α-cristobalite SiO2(101) with 4.9 single silanols per nm², reaction O-InMe2* + H2O2 → O-InMe(OMe)* + H2O (oxidant's insertion; following O-H* + InMe3 → O-InMe2* + CH4; the grafted In is bonded to one O and one OH of the surface), 1.63 nm² cell; r2SCAN+rVV10 (remark: not checked against measurements; a higher saddle may lie on the way; other bonds change too; the path ends above the lowest product, and the step's own rise may be far lower); overall barrier height including desorption, max(E$_j$ − E$_i$) over all states i and later states j 1.62 eV
AlN (aluminium nitride), pair made of lithium replacing aluminum and a nitrogen-site vacancy, charge +2, spin 1/2, about Cs symmetry, nucleus: Al with 4 N at 1.86 to 1.90 Å, 1.9 Å from the atom with the most spin, mean of 2 alike; DFT-HSE06; ²⁷Al quadrupolar coupling constant 5.31 MHz; asymmetry parameter of the electric-field-gradient (EFG) tensor 0.52; atomic spin population (Voronoi partitioning) -0.004 electrons; net s-electron spin within the atom's projector augmented-wave sphere -0.003 electrons; l = 1 component of the spin population in the atom's PAW sphere -0.005 electrons; d-orbital spin population in the atom's PAW sphere 0.003 electrons
amorphous gallium-zinc oxide (1:2 Ga:Zn), O atom (bonded to 1 Ga and 3 Zn; to 1 Ga and 2 Zn without the defect; 3.58 Å from the defect) at an O vacancy holding one H (charge -1; as H on metal; the missing O was bonded to 2 Ga and 1 Zn; nearest metals Zn at 1.8 Å, Ga at 1.9 Å, Ga at 2.1 Å, Zn at 2.7 Å and Ga at 3.4 Å); HSE06 on r2SCAN geometries (remark: such values missed their lab check; a learned potential made the glass; metals trap two of the electrons, and in HSE06 such forms are almost never as stable as charge +1); nuclear quadrupole coupling constant C_Q of ¹⁷O 3.60 MHz
amorphous In-Ga-Zn oxide (In:Ga:Zn = 4:1:1), O atom (bonded to 3 In and 1 Zn; 2.81 Å from the defect) at an O vacancy (charge 0; the missing O was bonded to 2 In, 1 Ga and 1 Zn; nearest metals Zn at 1.7 Å, Ga at 2.0 Å, In at 2.4 Å, In at 2.6 Å and Ga at 3.2 Å); HSE06 on r2SCAN geometries (remark: such values missed their lab check; a learned potential made the glass); nuclear quadrupole coupling constant C_Q of ¹⁷O 4.98 MHz
reaction Al(C$_2$H$_5$)$_3$* → Al(C$_2$H$_5$)$_2$* + C$_2$H$_5$* on the Al/Co termination of CoAl(110) precovered by Cl at 4.4 per nm², 0.91 nm² cell; harmonic transition-state theory on r2SCAN+rVV10//rev-vdW-DF2 (remark: the same calculation in rev-vdW-DF2 missed its lab check on clean surfaces' barriers; the layer rearranges into a higher form than its reference, and a lower one may exist; an adsorbed state may be short-lived; it may split as it lands; the saddle has no imaginary mode on a rigid slab; the slab's lower magnetic state isn't used; may be too fast, as any rise to the separated fragments isn't counted); log10 k$_{fwd}$ (s⁻¹) at 200 °C 10.2; log10 k$_{fwd}$ (s⁻¹) at 300 °C 10.6; log10 k$_{fwd}$ (s⁻¹) at 400 °C 10.8
initially bare MgO(100), then modified (O replaced by 2 F: 0.7 per nm²), recoil ejection of MgF from the surface, kick along the outward normal to the group MgF as a whole with ligands that it shared with its neighbours, which has 4 Mg-O, 1 Mg-F and 1 F-Mg bonds to the surface and whose Mg lies 1.41 Å below the highest atom, 1.41 nm² cell at 0 K; HSE06 on r2SCAN geometries (remark: not checked against measurements); unrelaxed removal energy of neutral MgF (all atoms fixed) 9.23 eV
dissociation of TiCl$_4$* into TiCl$_3$* and Cl* on the Si-terminated C54 TiSi$_2$(111) surface precovered with 5.9 I atoms/nm², 1.36 nm² cell; optB88-vdW//rev-vdW-DF2 (remark: the same calculation in rev-vdW-DF2 missed its lab check on clean surfaces' barriers; the layer has a lower arrangement that the search missed; only an estimate, as no saddle converged); reaction barrier measured from the adsorbed reactant 0.52 eV
interstitial B in a stack of amorphous HfO2 between TiN(001) electrodes, 1.3 Å from the electrode's outer plane at interface 1, 8.6×10¹³ per cm²; DFT-PBEsol (remark: one site in one model; another form of the defect shifts it differently; only its sign was checked against measurements); shift in electron barrier height (positive if the EWF increases) 0.01 eV
individual Re atom on a free-standing 1H-MoTe$_2$ membrane with a single-atom Mo vacancy, where it lands, in a periodic sheet of 62 atoms; HSE06+rVV10 on r2SCAN+rVV10 geometries; HOMO energy relative to the vacuum level on the atom's side -5.09 eV; lowest unoccupied level relative to vacuum on the atom side -4.33 eV
SiHCl3 adsorbed on Si-terminated MnP-type RhSi(011) (axes b < a < c) precovered with 3.8 PF3 per nm², 1.58 nm² cell; rev-vdW-DF2 (remark: this method missed its lab check on clean surfaces; it binds differently on the clean surface); change in adsorption energy relative to the clean surface (positive = weaker binding) 0.10 eV
surface reaction HCOOH(ads) + Cl(ads) → HCOO(ads) + HCl(ads) on Ru(0001) bearing 5.9 preadsorbed Cl per nm², 1.02 nm² cell; RPBE//rev-vdW-DF2 (remark: the saddle is mainly another motion than the bond's breaking); E$_{act}$ vs. separately adsorbed reactants 1.01 eV; E$_{TS}$ − E(separately adsorbed products) 0.58 eV; ΔE$_{TS}$ relative to the clean surface (gas-phase reference for both) 0.69 eV
decomposition of SiH$_3$Cl* to SiH$_3$* + Cl* over Ni/Si-terminated NiSi(111) in the presence of coadsorbed CH$_2$CHCH$_2$ (1.7 nm⁻²), 1.16 nm² cell; RPBE//rev-vdW-DF2 (remark: not checked against measurements); reaction energy at infinite separation of the adsorbed species -1.32 eV
the gas-phase oxidative addition RuCl2(CO)2 + CH4 → RuH(CH3)Cl2(CO)2; transition-state theory with Eckart tunneling on CCSD(T)//ωB97X-D3(BJ) (remark: the same calculation in ωB97M-V missed its lab check on rates; a lower saddle may exist; may be far slower at low pressure; its basis overbinds saddles with such heavy atoms, so the barrier is probably too low); decadic logarithm of the reaction rate constant in cm³ per molecule per second at 100 °C in the high-pressure limit -29.2; decadic logarithm of the reaction rate constant in cm³ per molecule per second at 200 °C in the high-pressure limit -25.8; decadic logarithm of the reaction rate constant in cm³ per molecule per second at 300 °C in the high-pressure limit -23.5; decadic logarithm of the reaction rate constant in cm³ per molecule per second at 400 °C in the high-pressure limit -21.8
Ru diffusion in bulk Rh; DFT-r2SCAN (remark: this method missed its lab check; not relaxed in its magnetic state); energy difference between the substitutional Ru–vacancy pair on Rh sites and the most stable state of Ru there 1.79 eV
porous low-k organosilicate glass (SiCOH) with two methyl groups per three Si atoms (simulated as Si$_{27}$C$_{18}$O$_{45}$H$_{54}$), reaction Si-CH3 + HBr → Si-Br + CH4 of one molecule with one Si-CH3 bond, at one 1.84 Å bond picked as typical, with the attacked Si bonded to 3 O and 1 C, and the leaving C to 3 H and 1 Si at angles of 110°, 111° and 112° to the bond; r2SCAN on r2SCAN+rVV10 geometries (remark: the same calculation in r2SCAN+rVV10 missed its lab check on reaction energies; the glass is a bond-switching model); reaction energy ΔE (from the isolated molecule and bare glass, byproduct released as gas, negative if favorable) -1.00 eV
shorted FeCAP made of (001)-oriented Pca21 Hf$_{0.5}$Zr$_{0.5}$O$_2$ and (111)-oriented, tantalum-terminated TaN electrodes, 8 cation planes thick, ordered alloy, rock-salt TaN strained to fit the film, abrupt single-domain model, polarization counted from cubic fluorite, with 1/2 O added for each outermost cation at its top interface; RPBE on r2SCAN+rVV10 geometries (remark: not checked against measurements; an electrode reconstructed; such voltages were far off in lab checks, mostly with the wrong sign); internal bias voltage at zero displacement field (top minus bottom electron barrier height) -0.41 V
amorphous oxide with a metal composition of In:Ga:Zn = 1:2:1, O atom (bonded to 3 Ga at 1.84 to 1.91 Å), defect-free, quenched sample 5; HSE06 on r2SCAN geometries (remark: such values missed their lab check; a learned potential made the glass); nuclear quadrupole coupling constant C_Q of ¹⁷O 4.51 MHz
polar Pca2₁ phase of ZrO$_2$ with 3.12 cat.% Y and Cl on 1.56% of anion sites, stress-free, one quasi-random Zr31YO63Cl cell, uniform polarization reversal with oxygen crossing the cation planes, through Pbcm; DFT-PBEsol (remark: the same calculation in r2SCAN+rVV10 missed its lab check; real films switch at far lower fields); forward intrinsic coercive field (maximum-slope estimate from the switching path) 14.0 MV/cm; theoretical intrinsic coercivity from the steepest slope of the polarization-reversal path, backward 13.5 MV/cm
ordered inverse spinel dizinc stannate [P4$_1$22, No. 91], scandium replacing zinc, on the 4a site with 6 O neighbours at a mean 2.13 Å; DD-RSH-CAM; shortest Sc–O separation, defect charge +1 2.04 angstrom; off-centre displacement of the Sc atom at charge +1 0.00 angstrom
CH$_2$CH$_2$I adsorbed on a (111) iridium surface already carrying 3.1 acetylacetonate groups per square nanometer, 1.61 nm² cell, acac: acetylacetonate; rev-vdW-DF2 (remark: this method missed its lab check on clean surfaces; the layer rearranges into a higher form than its reference, and a lower one may exist; an adsorbed state may be short-lived; the layer has a lower arrangement that the search missed; the search may have missed a lower arrangement of the layer; the clean surface's cell may differ in width); change in adsorption energy relative to the clean surface (positive = weaker binding) 0.72 eV
ceria (CeO2) [Fm-3m], interstitial Au; DFT-r2SCAN; shortest Au–O separation, defect charge +5 2.06 angstrom; shortest Au–O separation, defect charge +4 2.06 angstrom
θ-aluminum(III) oxide, pair made of silicon replacing aluminum and silicon replacing aluminum, charge -1, spin 1/2, on the Al site with 4 O at a mean 1.77 Å and the Al site with 6 O at a mean 1.93 Å, about Cs symmetry, nucleus: O with 1 Si at 1.70 Å and 2 Al at 1.82 to 1.88 Å, 1.7 Å from the atom with the most spin, mean of 2 alike; PBEsol on HSE06 geometries (remark: this charge is never the stable one); isotropic part of the ¹⁷O hyperfine tensor -92.6 MHz; uniaxial hyperfine constant b of the oxygen-17 nucleus (A∥ = a + 2b) -11.0 MHz; ¹⁷O quadrupole coupling constant 3.25 MHz; atomic spin population (Voronoi partitioning) 0.080 electrons
TaCl$_5$* → TaCl$_4$* + Cl* on Si-terminated TaSi$_2$(10-12) with 7.9 Cl nm⁻² preadsorbed, 1.53 nm² cell; optB88-vdW//rev-vdW-DF2 (remark: the same calculation in rev-vdW-DF2 missed its lab check on clean surfaces' barriers; the layer has a lower arrangement that the search missed; the saddle has no imaginary mode on a rigid slab; the surface itself rearranges; counts from the reactant's rearranged layer; the top may be too high, as its layer is in a higher form than the reactant's; may include a further rebuilding of the surface; it binds differently on the clean surface); ΔE$_{TS}$ relative to the clean surface (gas-phase reference for both) 2.63 eV
Si3Ge (P-4m2) with As on 1.04% of the Si sites (3.8×10²⁰ cm⁻³), ordered alloy, periodic array of neutral dopants, site beside 2 Si and 2 Ge, at the undoped r2SCAN lattice, site symmetry mm2, no spin-orbit coupling; TASK on r2SCAN geometries (remark: not checked against measurements; another form is close in energy, and other methods may prefer it); electron Fermi energy (E$_F$ − E$_c$) from the unperturbed host band structure at the same carrier concentration 0.347 eV; DOS at the Fermi level in the rigid-band approximation (undoped host, same electron density) 2.8e+21 per eV per cm³